Calculated properties

Crystal; Theory; Remark; Result
O-vacancy defect in a-In-Ga-Zn-O of metal composition In:Ga:Zn = 1:1:4 (atomic); r2SCAN; "a learned potential made the glass; not checked against measurements"; σ over sites of the lowest single-hop barrier for vacancy migration, charge +2 0.32 eV
H interstitial in amorphous In-Ga-Zn-O (In:Ga:Zn = 2:3:1); HISS; "a learned potential made the glass; not checked against measurements; only 13 of 32 sites gave a value; in r2SCAN it would probably ionise first at some sites; a larger cell would probably lower r2SCAN's barrier at some sites"; standard deviation across sites of the minimum activation energy for a single hop of H from a metal to a hydroxyl, in the -1 charge state 0.47 eV
doubly H-occupied O vacancy in amorphous indium zinc oxide (In/Zn = 1/5); HISS; "a learned potential made the glass; not checked against measurements; a larger cell would probably lower r2SCAN's barrier at most sites"; site-to-site standard deviation of the lowest single-hop barrier from two metal-bound H atoms to one metal-bound H and a hydroxyl group in charge state 0 0.41 eV
V_OH defect (one H inside an O vacancy) in a-In-Ga-Zn-O with In:Ga:Zn = 2:1:2; HISS; "a learned potential made the glass; not checked against measurements"; site-to-site standard deviation of the lowest H hopping barrier, metal-to-metal hops, q = +1 0.95 eV
interstitial H in amorphous In-Ga-Zn oxide (In:Ga:Zn = 10:1:1); HSE06 (relaxed in HSE06); "a learned potential made the glass; not checked against measurements; in r2SCAN it would probably ionise first at some sites"; site-to-site standard deviation of the lowest H hopping barrier, metal-to-metal hops, q = -1 0.42 eV
hydrogen interstitial (H_i) in low-density amorphous InGaZnO₄, density 5.53 g/cc; HSE06; "a learned potential made the glass; not checked against measurements"; std. dev. over sites of the lowest single-hop barrier for the proton to move to another O, charge +1 0.30 eV
an O vacancy holding one H in amorphous In-Ga-Zn oxide (In:Ga:Zn = 4:2:3); HSE06 (relaxed in HSE06); "a learned potential made the glass; not checked against measurements; in r2SCAN it would probably ionise first at some sites"; "standard deviation across sites of the minimum activation energy for a single hop of H from a metal to a hydroxyl, in the +1 charge state 0.21 eV; site-to-site standard deviation of the lowest H hopping barrier, metal-to-metal hops, q = +1 0.58 eV"
O vacancy with one H inside, in amorphous InGaO (cation ratio In:Ga = 1:5); HSE06 (relaxed in HSE06); "a learned potential made the glass; not checked against measurements"; "site-to-site standard deviation of the lowest H hopping barrier, metal-to-metal hops, q = +1 0.58 eV; standard deviation across sites of the minimum activation energy for a single hop of H from a metal to a hydroxyl, in the +1 charge state 0.26 eV"
an O vacancy holding two H in amorphous Ga-Zn oxide (Ga:Zn = 1:2); HSE06 (relaxed in HSE06); "a learned potential made the glass; not checked against measurements"; "site-to-site standard deviation of the lowest H hopping barrier, metal-to-metal hops, q = 0 0.27 eV; site-to-site standard deviation of the lowest single-hop barrier from two metal-bound H atoms to one metal-bound H and a hydroxyl group in charge state 0 0.34 eV; std. dev. over sites of the lowest activation energy E_a for forming H₂ from two metal–hydrogen bonds in one step (charge 0) 0.42 eV"
O vacancy binding two H atoms in a-In₂O₃; HSE06 (relaxed in HSE06); "a learned potential made the glass; not checked against measurements; in r2SCAN it would probably ionise first at some sites"; site-to-site standard deviation of the lowest H hopping barrier, metal-to-metal hops, q = 0 0.46 eV
O-vacancy defect in a-In-Ga-Zn-O of metal composition In:Ga:Zn = 3:1:2 (atomic); HSE06 (relaxed in HSE06); "a learned potential made the glass; not checked against measurements"; σ over sites of the lowest single-hop barrier for vacancy migration, charge +2 0.25 eV
H interstitial in amorphous In-Ga-Zn-O (In:Ga:Zn = 4:1:1); DD-PBE0; "a learned potential made the glass; not checked against measurements"; std. dev. over sites of the lowest single-hop barrier for the proton to move to another O, charge +1 0.20 eV